formula  symmetry  theory  computed band gap [eV]
tetragonal Zr4VCN4  I4mm, no. 107  HSE06 hybrid DFT  0.00